Ru(0001) (clean), band of the C-H stretch of CH3 bonded to N (the lower in wavenumber of 2 such; 2 modes per cell) at the reacting site before the step NMe2* → MeN=CH2* + H* (earlier: NMe2 is adsorbed alone), 1.0 nm² supercell | DFT-PBEsol (remark: such values missed their lab check in r2SCAN+rVV10) | harmonic wavenumber (intensity-weighted mean) 2640 cm-1
2H-WSe2 (P63/mmc), P on Se's site next to a vacancy of Se, 2H polytype, at the measured lattice, charge -1, C1 symmetry, local vibrational mode: the 2nd highest of 3 | DFT-r2SCAN | harmonic wavenumber 352 cm-1
aluminium nitride, silicon substituting for aluminum paired with lithium substituting for aluminum, charge 0, C1 symmetry, local vibrational mode: the highest of 2, mainly a stretch of N-Si | PBEsol at r2SCAN's lattice (remark: may lie within the host's longitudinal optical band) | harmonic wavenumber 906 cm-1
hydroxylated m-HfO₂(1̄11) with 2.3 terminal and 2.3 bridging OH groups per nm², band of the bend of OH bonded to two Hf (the 4th highest in wavenumber of 5 such; one mode per cell) at the reacting site before the step O-H* + RuCp2 → O-Ru(C5H5)* + CpH, 1.3 nm² supercell | DFT-PBEsol (remark: such values missed their lab check in r2SCAN+rVV10) | harmonic wavenumber 704 cm-1